Simulation summary

| compound | space group | system | functional | remark | result |
|---|---|---|---|---|---|
| GeC (germanium carbide) | - | 2D sheet, parallel bilayer, C-on-C stacking | hybrid DFT (HSE06) | - | electron affinity 2.96 eV |
| HfTiNbN3 | P3m1 | - | r2SCAN+rVV10 | - | mean atomic volume 10.7 Å³ per atom |
| SnTiS4 | P3m1, trigonal | - | PBE0 | - | calculated band-gap energy 1.89 eV |
| CdI2 (cadmium diiodide) | - | 2D sheet, bilayer, 0° twist, I over deeper-lying I | DFT (LDA) | - | electron affinity 4.00 eV |
| Nb5TaC6 | P-62m, hexagonal | - | DFT (r2SCAN) | - | formation energy -0.60 eV per atom |
| SbGaSe2Te | - | 2D sheet, 2L, θ = 180°, Se atop Se | DFT (LDA) | - | density of states within about 0.2 eV of the Fermi energy 0.160 states/eV per atom |
| Re6WMo | P-6m2, hexagonal | (1+1) SL | DFT (PBEsol) | - | formation energy 0.13 eV per atom |
| Zn2Th | P6/mmm, hexagonal | - | MACE-MPA-0 (machine-learned potential) | - | formation energy -0.28 eV per atom |
| CdHg2Zn3S6 | Cm | - | MACE-MPA-0 (machine-learned potential) | - | mean atomic volume 23.4 Å³ per atom |
| AlBNAs | P-6m2, hexagonal | - | PET-OMat-S+D3(BJ) (machine-learned potential) | - | isotropic shear modulus μ (Hill approximation) 37.85 GPa; isotropic Young's modulus in the Voigt–Reuss–Hill (VRH) scheme 98.39 GPa; elastic constant C11 394.6 GPa; elastic constant C12 155.5 GPa; elastic constant C13 11.76 GPa; elastic constant C33 34.20 GPa |
| Ni2GeSi | P21/m, monoclinic | - | DFT (PBE) | - | average distance between Ni and its 10 nearest neighbours 2.543 Å |
| Rh2SiGe | Pmc21 | 3 + 3 superlattice | SevenNet-0 (machine-learned potential) | - | mean atomic volume 14.8 Å³ per atom |
| Li2NbBiO6 | R-3 | 1 + 1 superlattice | DFT (PBE) | - | conduction-band effective mass 0.74 mₑ |
| NbTaZrHfS8 | P2/m, monoclinic | (1+1) SL | PBE+D3(BJ) | - | formation energy -1.38 eV per atom |
| PtInNb6 | P-4m2, tetragonal | (2+2) SL | DFT (LDA) | doubtful: it includes the strain energy of another functional's geometry | formation energy -0.22 eV per atom |
| HfGeSi | F222, orthorhombic | - | DFT (PBE) | - | density of states within about 0.4 eV of the Fermi energy 0.324 states/eV per atom |